Hg3S2Te2Zn (space group No. 25) by r²SCAN => longest distance from S to its first shell of neighbours 2.598 Å
CsPSSe2 (space group No. 71), -1.6% uniaxial deformation along [100] by HSE06 => longest distance from S to its first shell of neighbours 2.142 Å, mean transverse strain 0.205 %
Cs5K3S2Se2 (space group Cm), +1.2% uniaxial strain along [100] by r²SCAN => longest distance from S to its first shell of neighbours 3.605 Å, mean transverse strain -0.447 %
Cl4SW (space group No. 2), at p = 2 GPa by r²SCAN+D3(BJ) => longest distance from S to its first shell of neighbours 2.080 Å, change in volume -10.93 %
Cl4SSc4Se3 (space group No. 42), -2% isotropic strain within the (001) plane by r²SCAN+D3(BJ) => longest distance from S to its first shell of neighbours 2.580 Å, strain normal to the (001) plane 1.292 %
herzenbergite (SSn), -2.4% isotropic strain within the (010) plane by r²SCAN => longest distance from S to its first shell of neighbours 2.649 Å
anhydrite II (CaO4S), -0.8% uniaxial deformation along [100] by r²SCAN => longest distance from S to its first shell of neighbours 1.479 Å, mean transverse strain 0.114 %
BaS2 (space group No. 71), +1.2% isotropic strain within the (010) plane by HSE06 => longest distance from S to its first shell of neighbours 2.090 Å, strain normal to the (010) plane -0.874 %
Bi2SSb2SeTe4 (space group No. 8), -2% uniaxial deformation along [001] by r²SCAN+D3(BJ) => longest distance from S to its first shell of neighbours 2.822 Å, mean transverse strain 0.679 %
CdCu2GeS2Se2 (space group No. 42), -1.2% isotropic strain within the (001) plane by HSE06 => longest distance from S to its first shell of neighbours 2.561 Å, strain normal to the (001) plane 1.533 %
chalcopyrite CuGaS2 (space group I-42d) by HSE06 (remark: doubtful: two programs disagree under PBEsol) => longest distance from S to its first shell of neighbours 2.325 Å
ZrS2Br2 (space group C2/m), -1% biaxial strain in the (001) plane by HSE06+D3 => longest distance from S to its first shell of neighbours 2.036 Å, strain normal to the (001) plane 0.552 %